{"formula": "gaseous ZrBr", "xc": "PBE0-D3(BJ)", "remark": "spin-orbit coupling is treated only roughly; a ground state's spin is unsure", "total dipole moment [D]": 3.89, "orbital energy of the HOMO [eV]": -4.93, "calculated HOMO/LUMO gap, ΔEH-L [eV]": 2.97, "ZPE [kJ mol⁻¹]": 1.6, "standard-state entropy at 298 K [J/(mol K)]": 265, "strongest infrared absorption peak, harmonic wavenumber [cm^-1]": 264}
{"formula": "isolated neutral B–C atom pair", "case": "lowest state found, positive when the dipole vector (− to +) points toward C", "xc": "scalar-relativistic r²SCAN", "dipole at 0.25 Å internuclear separation [D]": 1.26, "dipole at 0.3 Å internuclear separation [D]": 0.97, "dipole at 0.35 Å internuclear separation [D]": 0.76, "dipole at 0.4 Å internuclear separation [D]": 0.60, "dipole at 0.45 Å internuclear separation [D]": 0.48, "dipole at 0.5 Å internuclear separation [D]": 0.41}
{"formula": "gaseous Ta(SiMe3)F4", "case": "name: tetrafluoro(trimethylsilyl)tantalum", "xc": "ωB97M-V without VV10//ωB97X-D3(BJ)", "permanent electric dipole moment [D]": 2.20}
{"formula": "isolated neutral Na–Ti atom pair", "case": "lowest state found, positive when the dipole vector (− to +) points toward Ti", "xc": "scalar-relativistic r²SCAN", "dipole at 0.9 Å internuclear separation [D]": 0.88, "dipole at 1 Å internuclear separation [D]": -0.35, "dipole at 1.1 Å internuclear separation [D]": -0.51, "dipole at 1.2 Å internuclear separation [D]": -0.29, "dipole at 1.3 Å internuclear separation [D]": -0.58, "dipole at 1.4 Å internuclear separation [D]": -0.41}
{"formula": "gaseous NiCl2(AsH3)", "xc": "PBE0-D3(BJ)", "total dipole moment [D]": 4.66, "orbital energy of the HOMO [eV]": -7.80, "calculated HOMO/LUMO gap, ΔEH-L [eV]": 4.26, "ZPE [kJ mol⁻¹]": 69.8, "standard-state entropy at 298 K [J/(mol K)]": 401, "strongest infrared absorption peak, harmonic wavenumber [cm^-1]": 463}
{"formula": "gaseous AlH2(SiMe3)", "case": "name: dihydrido(trimethylsilyl)aluminium", "xc": "ωB97M-V without VV10//ωB97X-D3(BJ)", "permanent electric dipole moment [D]": 1.12}
{"formula": "gaseous In(OtBu)", "xc": "PBE0-D3(BJ)", "total dipole moment [D]": 1.42, "orbital energy of the HOMO [eV]": -6.63, "calculated HOMO/LUMO gap, ΔEH-L [eV]": 5.30, "ZPE [kJ mol⁻¹]": 326.1, "standard-state entropy at 298 K [J/(mol K)]": 382, "strongest infrared absorption peak, harmonic wavenumber [cm^-1]": 1229}
{"formula": "an isolated pair of neutral Zr and Os atoms", "case": "lowest electronic state found, positive if the Os end is positive", "xc": "scalar-relativistic r²SCAN", "dipole at 1.4 Å internuclear separation [D]": -3.27, "dipole at 1.5 Å internuclear separation [D]": -3.42, "dipole at 1.6 Å internuclear separation [D]": -3.73, "dipole at 1.8 Å internuclear separation [D]": -3.91, "dipole at 2 Å internuclear separation [D]": -4.26}
{"formula": "isolated neutral Be–Hf atom pair", "case": "lowest state found, positive when the dipole vector (− to +) points toward Hf", "xc": "scalar-relativistic r²SCAN", "dipole at 1.6 Å internuclear separation [D]": 2.56, "dipole at 1.8 Å internuclear separation [D]": 2.01, "dipole at 2 Å internuclear separation [D]": 1.30, "dipole at 2.2 Å internuclear separation [D]": 1.33}
{"formula": "gaseous GaC10H24NO, the monomer of Ga2(tBu)4(C2H6NO)2 (C2H6NO has SMILES CN(C)[O-])", "case": "from the crystal with space group P-1, 2 formula units per primitive cell", "xc": "rev-vdW-DF2", "dipole moment magnitude [D]": 2.12}
{"formula": "isolated neutral Si–Fe atom pair", "case": "lowest state found, positive when the dipole vector (− to +) points toward Fe", "xc": "scalar-relativistic r²SCAN", "dipole at 0.5 Å internuclear separation [D]": 0.55, "dipole at 0.6 Å internuclear separation [D]": 2.86, "dipole at 0.7 Å internuclear separation [D]": 1.96, "dipole at 0.8 Å internuclear separation [D]": 2.36, "dipole at 0.9 Å internuclear separation [D]": 2.44, "dipole at 1 Å internuclear separation [D]": 3.57}
{"formula": "gaseous Os(OH)4", "case": "name: tetrahydroxoosmium", "xc": "ωB97M-V without VV10//ωB97X-D3(BJ)", "remark": "a ground state's spin is unsure", "permanent electric dipole moment [D]": 0.69}
{"formula": "isolated neutral Be–Ta atom pair", "case": "lowest state found, positive when the dipole vector (− to +) points toward Ta", "xc": "scalar-relativistic r²SCAN", "dipole at 0.15 Å internuclear separation [D]": -0.08, "dipole at 0.2 Å internuclear separation [D]": -0.04, "dipole at 0.25 Å internuclear separation [D]": 0.03, "dipole at 0.3 Å internuclear separation [D]": 0.09, "dipole at 0.35 Å internuclear separation [D]": 0.77, "dipole at 0.4 Å internuclear separation [D]": 0.93}
{"formula": "gaseous Pt(acnac)2", "case": "acnac: 4-methylamino-3-penten-2-onato", "xc": "PBE0-D3(BJ)", "total dipole moment [D]": 0.14, "orbital energy of the HOMO [eV]": -5.19, "calculated HOMO/LUMO gap, ΔEH-L [eV]": 4.39, "ZPE [kJ mol⁻¹]": 814.2, "standard-state entropy at 298 K [J/(mol K)]": 598, "strongest infrared absorption peak, harmonic wavenumber [cm^-1]": 1585}
{"formula": "isolated neutral Zn–Ru atom pair", "case": "lowest state found, positive when the dipole vector (− to +) points toward Ru", "xc": "scalar-relativistic r²SCAN", "dipole at 1.3 Å internuclear separation [D]": 2.90, "dipole at 1.4 Å internuclear separation [D]": 2.45, "dipole at 1.5 Å internuclear separation [D]": 1.91, "dipole at 1.6 Å internuclear separation [D]": 1.67, "dipole at 1.8 Å internuclear separation [D]": 1.25, "dipole at 2 Å internuclear separation [D]": 0.97}
{"formula": "gaseous NbCl5", "xc": "PBE0-D3(BJ)", "dipole moment (magnitude) [D]": 0.01, "E(HOMO) [eV]": -9.15, "calculated energy gap between the HOMO and LUMO [eV]": 4.86, "zero-point energy [kJ mol⁻¹]": 17.7, "Sm° (T = 298 K) [J/(mol K)]": 394}
{"formula": "gaseous Hf(CF3)Cl3", "xc": "PBE0-D3(BJ)", "total dipole moment [D]": 2.04, "orbital energy of the HOMO [eV]": -9.05, "calculated HOMO/LUMO gap, ΔEH-L [eV]": 6.44, "ZPE [kJ mol⁻¹]": 43.0, "standard-state entropy at 298 K [J/(mol K)]": 441, "strongest infrared absorption peak, harmonic wavenumber [cm^-1]": 1081}
{"formula": "gaseous NbO(NMe2)3", "xc": "PBE0-D3(BJ)", "total dipole moment [D]": 3.31, "orbital energy of the HOMO [eV]": -5.78, "calculated HOMO/LUMO gap, ΔEH-L [eV]": 5.42, "ZPE [kJ mol⁻¹]": 651.9, "standard-state entropy at 298 K [J/(mol K)]": 533, "strongest infrared absorption peak, harmonic wavenumber [cm^-1]": 993}
{"formula": "gaseous triplet Pt(CH3)F5", "xc": "ωB97X-D3(BJ)", "remark": "a species has a lower, rearranged form; a species is a high-lying triplet, not what would really form", "magnitude of the dipole moment [D]": 4.51}
{"formula": "isolated neutral Ga–Bi atom pair", "case": "lowest state found, positive when the dipole vector (− to +) points toward Bi", "xc": "scalar-relativistic r²SCAN", "dipole at 0.8 Å internuclear separation [D]": -1.45, "dipole at 0.9 Å internuclear separation [D]": -0.96, "dipole at 1 Å internuclear separation [D]": -0.06, "dipole at 1.1 Å internuclear separation [D]": 0.24, "dipole at 1.2 Å internuclear separation [D]": 0.22, "dipole at 1.3 Å internuclear separation [D]": 0.07}
{"formula": "isolated neutral Zn–Re atom pair", "case": "lowest state found, positive when the dipole vector (− to +) points toward Re", "xc": "scalar-relativistic r²SCAN", "dipole at 1.4 Å internuclear separation [D]": 2.35, "dipole at 1.5 Å internuclear separation [D]": 1.97, "dipole at 1.6 Å internuclear separation [D]": 1.59, "dipole at 1.8 Å internuclear separation [D]": 0.92, "dipole at 2 Å internuclear separation [D]": 0.82, "dipole at 2.2 Å internuclear separation [D]": 0.70}
{"formula": "gaseous SnMe3(SH)", "xc": "PBE0-D3(BJ)", "total dipole moment [D]": 2.43, "orbital energy of the HOMO [eV]": -6.83, "calculated HOMO/LUMO gap, ΔEH-L [eV]": 6.31, "ZPE [kJ mol⁻¹]": 307.0, "standard-state entropy at 298 K [J/(mol K)]": 429, "strongest infrared absorption peak, harmonic wavenumber [cm^-1]": 788}
{"formula": "gaseous Si(OH)4", "xc": "ωB97X-D3(BJ)", "magnitude of the dipole moment [D]": 0.01}
{"formula": "gaseous AuMe3(C2Me2)", "case": "C2Me2: 2-butyne", "xc": "PBE0-D3(BJ)", "total dipole moment [D]": 3.07, "orbital energy of the HOMO [eV]": -6.05, "calculated HOMO/LUMO gap, ΔEH-L [eV]": 5.65, "ZPE [kJ mol⁻¹]": 512.0, "standard-state entropy at 298 K [J/(mol K)]": 491, "strongest infrared absorption peak, harmonic wavenumber [cm^-1]": 3022}
{"formula": "gaseous MoH(CH3O)Cp2", "xc": "ωB97X-D3(BJ)", "magnitude of the dipole moment [D]": 2.55}
{"formula": "isolated neutral As–In atom pair", "case": "lowest state found, positive when the dipole vector (− to +) points toward In", "xc": "scalar-relativistic r²SCAN", "dipole at 0.3 Å internuclear separation [D]": -1.16, "dipole at 0.35 Å internuclear separation [D]": -1.35, "dipole at 0.4 Å internuclear separation [D]": -2.20, "dipole at 0.45 Å internuclear separation [D]": -2.16, "dipole at 0.5 Å internuclear separation [D]": -2.17, "dipole at 0.6 Å internuclear separation [D]": 1.23}
{"formula": "isolated neutral In–Lu atom pair", "case": "lowest state found, positive when the dipole vector (− to +) points toward Lu", "xc": "scalar-relativistic r²SCAN", "dipole at 0.4 Å internuclear separation [D]": -0.97, "dipole at 0.45 Å internuclear separation [D]": 0.43, "dipole at 0.5 Å internuclear separation [D]": 1.86, "dipole at 0.6 Å internuclear separation [D]": -0.76, "dipole at 0.7 Å internuclear separation [D]": 5.07, "dipole at 0.8 Å internuclear separation [D]": 4.45}
{"formula": "gaseous RhF5, the monomer of Rh4F20", "case": "from the crystal with space group P21/c, 2 formula units per primitive cell", "xc": "rev-vdW-DF2", "remark": "a free molecule has an imaginary mode; a free molecule's electronic state is unsure", "dipole moment magnitude [D]": 1.16}
{"formula": "gaseous ZnMe(iPr)", "xc": "PBE0-D3(BJ)", "total dipole moment [D]": 0.17, "orbital energy of the HOMO [eV]": -6.54, "calculated HOMO/LUMO gap, ΔEH-L [eV]": 6.22, "ZPE [kJ mol⁻¹]": 335.4, "standard-state entropy at 298 K [J/(mol K)]": 373, "strongest infrared absorption peak, harmonic wavenumber [cm^-1]": 3003}
{"formula": "gaseous AlF3(C2H4)", "case": "name: (ethylene)trifluoroaluminium", "xc": "ωB97M-V without VV10//ωB97X-D3(BJ)", "permanent electric dipole moment [D]": 4.19}
{"formula": "isolated neutral Tc–Sn atom pair", "case": "lowest state found, positive when the dipole vector (− to +) points toward Sn", "xc": "scalar-relativistic r²SCAN", "dipole at 2.4 Å internuclear separation [D]": -1.86}
{"formula": "gaseous AlCpH", "case": "name: (cyclopentadienyl)hydridoaluminium", "xc": "ωB97M-V without VV10//ωB97X-D3(BJ)", "permanent electric dipole moment [D]": 1.37}